Task: estimate the r2SCAN result for Re2Pd2Ag in P-3m1.
Answer: magnetic moment 0.00 Bohr magnetons per atom

Task: estimate the r2SCAN result for La₃MgO₅Cl in P4/nmm, tetragonal.
Answer: magnetic moment 0.00 Bohr magnetons per atom

Task: estimate the r2SCAN+rVV10 result for PbMgF₆ in R-3, rhombohedral.
Answer: magnetic moment 0.00 Bohr magnetons per atom

Task: estimate the r2SCAN result for BaIrBe₂ in P6/mmm, hexagonal.
Answer: magnetic moment 0.00 Bohr magnetons per atom

Task: estimate the r2SCAN+rVV10 result for Li₅Pd₈Bi₃ in Pm-3m, cubic.
Answer: magnetic moment 0.00 Bohr magnetons per atom

Task: estimate the PBE result for half-Heusler MgCuBi.
Answer: magnetic moment 0.00 Bohr magnetons per atom

Q: What does r2SCAN+rVV10 give for CsPdTe in C2/m, monoclinic?
A: The magnetic moment is 0.00 Bohr magnetons per atom.

Q: What does r2SCAN give for niobium diphosphide in C2/m, monoclinic?
A: The magnetic moment is 0.00 Bohr magnetons per atom.

Q: What does r2SCAN give for W₃Si₄ in I4/mmm, tetragonal?
A: The magnetic moment is 0.00 Bohr magnetons per atom.

Task: estimate the r2SCAN result for Na₂BaV₄N₈ in I4/mmm, tetragonal.
Answer: magnetic moment 0.00 Bohr magnetons per atom

Q: What does r2SCAN give for Mg₉Rh₆Pt₄Al₂ in I4/mmm, tetragonal?
A: The magnetic moment is 0.00 Bohr magnetons per atom.

Q: What does r2SCAN give for NiPdO₄ in P2/c, monoclinic?
A: The magnetic moment is 0.00 Bohr magnetons per atom.

Task: estimate the r2SCAN result for Y₂Mg₂Nb₃B₁₂ in R3m, rhombohedral.
Answer: magnetic moment 0.00 Bohr magnetons per atom

Task: estimate the r2SCAN result for cubic lutetium dihydride.
Answer: magnetic moment 0.00 Bohr magnetons per atom

Q: What does r2SCAN+rVV10 give for ZrOI₂ in R3m, rhombohedral?
A: The magnetic moment is 0.00 Bohr magnetons per atom.

Q: What does PBE give for ThCr₂Si₂ in I4/mmm, tetragonal?
A: The magnetic moment is 0.00 Bohr magnetons per atom.

Q: What does r2SCAN give for AgBi₂O₆ in P2₁/c, monoclinic?
A: The magnetic moment is 0.00 Bohr magnetons per atom.

Q: What does r2SCAN give for BaYAuTe₃ in Cmcm, orthorhombic?
A: The magnetic moment is 0.00 Bohr magnetons per atom.

Q: What does rev-vdW-DF2 give for Rb6PtTe in Amm2?
A: The magnetic moment is 0.00 Bohr magnetons per atom.

Task: estimate the r2SCAN result for Ca₃NiCu₂ in C2/c, monoclinic.
Answer: magnetic moment 0.00 Bohr magnetons per atom

Q: What does PBEsol give for La3PdAg2In3 in P-62m?
A: The magnetic moment is 0.00 Bohr magnetons per atom.

Task: estimate the r2SCAN result for TiNbPd₈ in Amm2, orthorhombic.
Answer: magnetic moment 0.00 Bohr magnetons per atom

Q: What does r2SCAN give for Pt₃Zn in P2/m, monoclinic?
A: The magnetic moment is 0.00 Bohr magnetons per atom.

Task: estimate the r2SCAN+rVV10 result for YFeRhSi2 in I-4m2.
Answer: magnetic moment 0.00 Bohr magnetons per atom